Simulation summary

When Ba4As3 in #220 ([001] axis strained uniaxially by -3%) is calculated with PET-OMat-S (machine-learned potential), the energy relative to the unstrained cell is 5.347 meV/atom and the uniaxial stress, positive in tension is -1.613 GPa.
When MoSi3C4 in #156 ([11-20]–[1-100] shear strain: +1.5%) is calculated with MACE-MPA-0 (machine-learned potential), the energy relative to the unstrained cell is 0.948 meV/atom and the shear stress is 1.829 GPa.
When Cu2AgNi in #11 (biaxial ε_∥ = -1%, (010) plane) is calculated with PET-MAD-S 1.6 (machine-learned potential), the energy relative to the unstrained cell is 2.247 meV/atom and the mean in-plane stress, positive in tension is -2.872 GPa.
We ran PET-OMat-S (machine-learned potential) on GaInNSb in #156 (biaxial ε_∥ = -1%, (0001) plane) and found that its energy relative to the unstrained cell is 1.763 meV/atom and its mean in-plane stress, positive in tension is -1.258 GPa.
When AuBiNb2O6 in Pmm2 (-4.5% biaxial strain in the (100) plane, other dimensions held) is calculated with PET-MAD-S 1.6 (machine-learned potential), the energy relative to the unstrained cell is 36.93 meV/atom and the mean in-plane stress, positive in tension is -11.15 GPa.
We ran GGA-PBEsol on Y2GeMoS8 in #119 (-3% (001) biaxial strain, out-of-plane dimension fixed) and found that its energy relative to the unstrained cell is 18.77 meV/atom and its mean in-plane stress, positive in tension is -4.476 GPa.
We ran CHGNet 0.3.0 (machine-learned potential) on a sheet of Bi3SbTe6 (+2.4% uniaxial strain along a shortest lattice vector) and found that its energy relative to the unstrained cell is 0.585 meV/atom and its uniaxial stress, positive in tension is 0.214 N/m.
When L12 Cu3Au in #221 ([001] axis strained uniaxially by +2%) is calculated with CHGNet 0.3.0 (machine-learned potential), the energy relative to the unstrained cell is 0.820 meV/atom and the uniaxial stress, positive in tension is 1.014 GPa.
We ran SevenNet-0 (machine-learned potential) on NbTaLi2S6 in #148 ([0001] axis strained uniaxially by -0.5%) and found that its energy relative to the unstrained cell is 0.144 meV/atom and its uniaxial stress, positive in tension is -0.483 GPa.
When CuMo9Ti2 in #12 ([100]–[001] shear strain: +1.12%) is calculated with EAM (force field), the energy relative to the unstrained cell is 0.635 meV/atom and the shear stress is 1.154 GPa.
When WS2 in #194 (biaxial ε_∥ = -0.5%, (0001) plane) is calculated with GFN1-xTB (tight binding), the energy relative to the unstrained cell is 0.651 meV/atom and the mean in-plane stress, positive in tension is -1.234 GPa.
We ran Tersoff (force field) on SiC3 in #44 ([100] axis strained uniaxially by +2%) (remark: doubtful: it relaxed to a cell whose proportions differ from the given one's by over 8%) and found that its energy relative to the unstrained cell is 43.29 meV/atom and its uniaxial stress, positive in tension is 54.46 GPa.
We ran PET-OMAD-S+D3(BJ) (machine-learned potential) on Sc5Al2N7 in R-3m (+3% uniaxial strain along [11-20]) and found that its energy relative to the unstrained cell is 10.67 meV/atom and its uniaxial stress, positive in tension is 11.17 GPa.
We ran Stillinger-Weber (force field) on zinc-blende GaN (+2.4% (001) biaxial strain, out-of-plane dimension fixed) and found that its energy relative to the unstrained cell is 18.77 meV/atom and its mean in-plane stress, positive in tension is 10.48 GPa.
When Pb2SSe in #12 (biaxial ε_∥ = +2%, (001) plane) is calculated with GGA-PBEsol, the energy relative to the unstrained cell is 6.751 meV/atom and the mean in-plane stress, positive in tension is 1.984 GPa.
When hexagonal La2O3 in P-3m1 (+4.5% shear strain between [1-100] and [11-20]) is calculated with GGA-PBEsol, the energy relative to the unstrained cell is 4.338 meV/atom and the shear stress is 1.931 GPa.